Calculated properties

| compound | space group | functional | remark | bulk over shear modulus | longitudinal sound speed [km/s] | transverse sound speed [km/s] | mean sound speed [km/s] | Debye temperature [K] | minimum lattice thermal conductivity [W/(m K)] |
|---|---|---|---|---|---|---|---|---|---|
| Sr3In2F12 | P4/mbm | r2SCAN | - | 3.26 | 4.45 | 2.08 | 2.34 | 294 | 0.85 |
| orthorhombic Mg2ZrIn3 | Cmmm | r2SCAN | metallic, and in good metals electrons carry most of the heat | 1.58 | 4.54 | 2.66 | 2.95 | 315 | 0.70 |
| orthorhombic MnGeO4 | Cmmm | r2SCAN+U | - | 1.80 | 8.75 | 4.94 | 5.49 | 777 | 2.3 |
| orthorhombic SrYRh2Zn | Imm2 | r2SCAN | metallic, and in good metals electrons carry most of the heat | 2.86 | 4.25 | 2.08 | 2.33 | 252 | 0.62 |